Computed values

At the r2SCAN+rVV10 level, CaZn7O8 in P3m1 shows a shear modulus of 34 GPa and an E-modulus of 94 GPa.

At the RPBE level, a (112)-oriented surface of Mn3Ga2Al2 in C2/m, No. 12 shows a DFT (RPBE) adsorption energy for H* of -0.28 eV, a DFT (RPBE) adsorption energy for S* of -1.38 eV and a RPBE adsorption energy of H relative to that of S of 1.10 eV.

At the DFT (r2SCAN) level, the (112) surface of Ni4PdPt3 in P4/mmm (remark: on (112), next to Ni and Pd) shows a r2SCAN activation energy for dissociation of adsorbed H2 of 0.05 eV and a r2SCAN transition-state energy for H2 dissociation of -0.18 eV.

According to DFT (r2SCAN), an interstitial Mg atom (Mg_i) in Sc5S7 in C2/m, No. 12 (remark: sensitive to the k-mesh) has a single-atom magnesium binding energy in the host of -1.19 eV and an intercalation voltage for one added Mg atom of -0.59 V.

According to r2SCAN+rVV10, a (100)-oriented surface of AuSbTe in C2/m, No. 12 has a work function φ of 4.3 eV.

At the r2SCANh level, Mg15PdS16 in Im-3m, No. 229 shows a maximum local magnetic moment of 1.08 μ_B and a Js of 0.00 T.

At the DFT (r2SCAN) level, ScNbN2 in Pnma, No. 62 shows a mass density of 6.07 g/cm^3, a decomposition energy (negative if stable) of 249 meV per atom, a cohesive energy of 6.62 eV per atom and a N(EF) of 0.11 per eV per atom.

According to r2SCAN+U, beta-CuB4O7 has a V/N of 7 A^3/atom.